Relaxed structures from a DFT study of the aqueous equilibrium [Mn(CH2N5)(H2O)5]⁺ ⇌ [Mn(CH2N5)(OH)(H2O)4] + H⁺; ligand, in any protonation state: 5-aminotetrazolate

They can include metastable forms and fragments. Learned potentials proposed many of the starting structures.

A dissolved species (1 C, 9 H, 1 Mn, 5 N and 4 O atoms, sextet), relaxed in B3LYP-D4 in a continuum of water:
20
pbc="F F F"
Mn 0.799 -0.571 0.589
N -1.974 1.752 0.193
C -1.834 0.759 -0.775
N -0.944 -0.24 -0.674
N -1.087 -0.957 -1.806
N -1.997 -0.402 -2.55
N -2.496 0.683 -1.931
H -2.274 1.377 1.096
H -2.624 2.482 -0.1
O 0.872 -1.413 2.377
O 0.968 -2.444 -0.726
O 0.725 1.661 0.989
O 2.73 -0.081 -0.358
H 0.871 -0.814 3.137
H 0.727 -3.275 -0.286
H 0.246 -2.267 -1.374
H -0.189 1.973 0.765
H 0.875 1.931 1.909
H 3.363 -0.805 -0.494
H 3.244 0.651 0.019

A dissolved species (1 C, 11 H, 1 Mn, 5 N and 5 O atoms, sextet), relaxed in B3LYP-D4 in a continuum of water:
23
pbc="F F F"
Mn -0.964 0.306 0.183
N 1.853 -0.82 -1.691
C 1.796 -1.253 -0.38
N 0.873 -0.826 0.495
N 1.077 -1.558 1.613
N 2.068 -2.372 1.41
N 2.555 -2.21 0.164
H 1.674 0.177 -1.808
H 2.691 -1.118 -2.187
O -1.758 -1.18 1.693
O -1.102 -1.04 -1.699
O -0.435 1.68 1.943
O -2.444 1.493 -0.519
O 0.159 1.896 -1.31
H -2.292 -0.836 2.426
H -0.938 -1.532 2.1
H -1.612 -0.652 -2.428
H -0.196 -1.159 -2.055
H -0.474 2.629 1.744
H 0.453 1.534 2.306
H -2.9 2.046 0.13
H 0.682 2.567 -0.844
H -0.766 2.228 -1.287

A dissolved species (1 C, 7 H, 1 Mn, 5 N and 3 O atoms, sextet), relaxed in B3LYP-D4 in a continuum of water:
17
pbc="F F F"
Mn -0.358 0.566 -1.68
N 0.137 -2.042 3.012
C -0.467 -1.302 2.025
N 0.13 -0.904 0.898
N -0.853 -0.279 0.215
N -1.97 -0.301 0.89
N -1.768 -0.939 2.041
H -0.308 -1.985 3.925
H 1.15 -1.966 3.054
O -1.234 0.355 -3.402
O 1.617 -0.311 -1.295
O 0.002 2.658 -1.254
H -0.747 0.659 -4.181
H 1.478 -0.655 -0.374
H 2.388 0.278 -1.26
H 0.113 3.269 -2.001
H 0.69 2.897 -0.611

A dissolved species (1 C, 9 H, 1 Mn, 5 N and 4 O atoms, sextet), relaxed in B3LYP-D4 in a continuum of water:
20
pbc="F F F"
Mn -0.096 -0.751 0.814
N 1.708 1.511 -1.386
C 0.44 1.11 -1.795
N -0.284 0.186 -1.145
N -1.453 0.118 -1.815
N -1.433 0.969 -2.795
N -0.253 1.613 -2.82
H 2.378 0.739 -1.363
H 2.078 2.266 -1.962
O -1.182 -0.205 2.662
O 1.039 -2.313 1.248
O 1.12 1.09 1.346
O -2.139 -1.591 0.219
H 1.886 0.936 1.921
H -2.151 -2.546 0.047
H -0.654 0.139 3.401
H 1.546 -2.704 0.524
H -1.764 -0.879 3.048
H 1.485 1.471 0.51
H -2.269 -1.158 -0.657

A dissolved species (1 C, 9 H, 1 Mn, 5 N and 4 O atoms, sextet), relaxed in B3LYP-D4 in a continuum of water:
20
pbc="F F F"
Mn -0.091 -0.81 0.792
N 1.698 1.492 -1.395
C 0.403 1.14 -1.765
N -0.315 0.205 -1.124
N -1.511 0.19 -1.748
N -1.511 1.081 -2.693
N -0.317 1.7 -2.739
H 2.353 0.709 -1.461
H 2.053 2.277 -1.939
O -1.228 -0.115 2.555
O 0.934 -2.454 1.187
O 1.266 0.926 1.332
O -2.144 -1.642 0.203
H 2.061 0.712 1.845
H -2.152 -2.583 -0.034
H -0.722 0.166 3.334
H 1.859 -2.474 0.903
H -1.923 -0.704 2.892
H 1.589 1.338 0.493
H -2.302 -1.152 -0.638

A dissolved species (1 C, 9 H, 1 Mn, 5 N and 4 O atoms, sextet), relaxed in B3LYP-D4 in a continuum of water:
20
pbc="F F F"
Mn -0.079 -0.739 0.82
N 1.697 1.524 -1.395
C 0.434 1.107 -1.802
N -0.281 0.181 -1.144
N -1.448 0.095 -1.815
N -1.436 0.937 -2.803
N -0.262 1.594 -2.832
H 2.374 0.758 -1.358
H 2.062 2.275 -1.979
O -1.182 -0.215 2.664
O 1.076 -2.283 1.264
O 1.103 1.124 1.341
O -2.117 -1.607 0.228
H 1.866 0.994 1.925
H -2.123 -2.563 0.062
H -0.66 0.088 3.425
H 1.546 -2.705 0.533
H -1.787 -0.888 3.014
H 1.468 1.502 0.503
H -2.25 -1.179 -0.651

A dissolved species with 12 outer waters (1 C, 33 H, 1 Mn, 5 N and 16 O atoms, sextet), relaxed in B3LYP-D4 in a continuum of water:
56
pbc="F F F"
Mn -0.502 -0.122 0.234
N 0.513 2.677 -1.812
C -0.403 1.815 -2.373
N -0.826 0.682 -1.786
N -1.748 0.161 -2.619
N -1.885 0.948 -3.637
N -1.056 2.001 -3.527
H 1.326 2.208 -1.414
H 0.787 3.458 -2.42
O -1.055 -0.709 2.236
O 1.328 -1.009 0.18
O -0.379 1.977 0.924
O -2.172 -1.479 -0.378
H 0.324 2.103 1.62
H -1.943 -2.429 -0.17
H -0.373 -0.984 2.897
H 1.776 -1.027 -0.677
H -1.776 -0.215 2.699
H -0.134 2.57 0.186
H -2.27 -1.384 -1.346
O -3.221 0.649 3.133
H -3.73 0.346 2.339
H -3.678 0.258 3.893
O 3.728 -4.023 1.369
H 2.755 -3.833 1.4
H 3.853 -4.798 1.938
O -0.669 4.03 -5.335
H -0.884 3.281 -4.707
H -1.468 4.577 -5.364
O 1.533 2.15 2.818
H 2.13 2.905 2.706
H 2.089 1.349 2.645
O 2.726 -0.212 2.255
H 3.599 -0.67 2.255
H 2.263 -0.499 1.407
O 1.074 -3.308 1.403
H 1.192 -2.449 0.879
H 0.966 -2.991 2.321
O -3.614 0.564 -5.799
H -3.049 0.328 -6.55
H -2.985 0.689 -5.042
O 1.221 5.019 -3.587
H 0.577 4.74 -4.283
H 2.091 4.929 -4.003
O 5.031 -1.743 2.171
H 5.42 -1.896 3.046
H 4.6 -2.601 1.928
O 0.992 -1.628 3.746
H 1.711 -1.078 3.332
H 1.075 -1.519 4.704
O -1.371 -3.931 0.322
H -1.935 -4.315 1.01
H -0.499 -3.761 0.766
O -4.35 -0.218 0.797
H -3.621 -0.736 0.382
H -5.085 -0.843 0.887

A dissolved species with 12 outer waters (1 C, 35 H, 1 Mn, 5 N and 17 O atoms, sextet), relaxed in B3LYP-D4 in a continuum of water:
59
pbc="F F F"
Mn -0.767 1.177 0.379
N 2.111 -0.268 -1.334
C 1.983 -0.58 0.002
N 1.031 -0.095 0.816
N 1.239 -0.703 1.995
N 2.247 -1.512 1.902
N 2.744 -1.467 0.655
H 1.678 0.627 -1.573
H 3.068 -0.334 -1.676
O -1.94 -0.21 1.823
O -1.345 -0.037 -1.378
O -0.149 2.434 2.256
O -2.452 2.395 0.097
O 0.646 2.347 -0.924
H -2.869 0.136 1.81
H -1.606 -0.045 2.73
H -2.172 0.31 -1.776
H -1.421 -1.029 -1.33
H -0.757 3.166 2.441
H -0.194 1.836 3.043
H -2.341 3.349 0.208
H 1.32 2.755 -0.333
H 0.253 3.082 -1.462
O -3.419 1.605 -2.151
H -4.37 1.441 -2.072
H -3.114 2.001 -1.259
O 2.992 -4.558 -2.019
H 3.498 -4.796 -2.811
H 3.641 -4.101 -1.425
O 2.271 3.23 1.134
H 1.505 2.958 1.688
H 2.95 2.56 1.302
O -1.37 -2.718 -1.273
H -1.279 -2.898 -0.307
H -0.472 -2.826 -1.672
O -4.282 1.118 1.464
H -4.562 1.613 2.248
H -3.65 1.73 0.966
O 4.626 -3.228 -0.279
H 3.986 -2.542 0.071
H 5.33 -2.722 -0.711
O 0.935 -3.899 2.757
H 1.553 -3.149 2.614
H 0.849 -3.971 3.72
O -0.291 0.352 3.974
H 0.361 -0.15 3.407
H -0.071 0.172 4.9
O -1.4 -2.972 1.46
H -0.589 -3.231 1.951
H -1.556 -2.023 1.657
O -2.346 3.207 -4.044
H -2.796 2.592 -3.407
H -1.944 2.63 -4.711
O 1.034 -2.677 -2.577
H 1.386 -1.825 -2.234
H 1.736 -3.343 -2.384
O -0.483 4.326 -2.387
H -1.127 3.941 -3.036
H 0.157 4.816 -2.924
